Calculated properties

O/TiN(111) (1 ML in bulk-continuation N sites, 1/3 of the O present as OH), surface O atom (bonded to 3 Ti, and to B of the adsorbate; 0.2 Å above the adsorbate-free surface's top heavy atom) beside intact adsorbed BCl3, coverage 1.08 × 10¹⁴ cm⁻² by r²SCAN+rVV10 (remark: an idealized termination) => O-Ti bond distance 2.17 angstrom, O–B(ads) bond length 1.47 angstrom
hydroxylated anatase TiO2(001) surface (4.7 terminal OH/nm²), surface O atom (bonded to Ti; accepting an H bond from N, accepting 2 H bonds from O; 0.2 Å below the adsorbate-free surface's top heavy atom) beside reacted NH3 (turned into NH4 (with H from the slab, with no bond to the surface)), coverage 0.78 × 10¹⁴ cm⁻² by r²SCAN+rVV10 (remark: the real surface's full reconstruction is left out; other products may be lower) => O-Ti bond distance 1.72 angstrom, min. accepted H-bond length (H···A, donor O) 1.57 angstrom, H-to-acceptor distance in the hydrogen bond received from nitrogen 1.60 angstrom